alpha-Al2O3 (R-3c, No. 167), Cl–Y defect pair (ClO–YAl), charge +2, spin 1/2, about C1 symmetry, nucleus: O with 4 Al at 1.87 to 2.01 Å, 2.47 Å from the atom with the most spin
functional: r²SCAN on HSE06 geometries
remark: the sign means little, as η is near 1
quadrupole coupling eQVzz/h of ¹⁷O: -0.91 MHz

monoclinic HfO2, Si–Si defect pair (SiHf–SiHf), charge +1, spin 1/2, about C1 symmetry, nucleus: O with 1 Si at 1.75 Å and 2 Hf at 2.27 to 2.59 Å, with the most spin
functional: r²SCAN on HSE06 geometries
quadrupole coupling eQVzz/h of ¹⁷O: 7.43 MHz
net spin on the atom (in its Voronoi cell): 0.489 electrons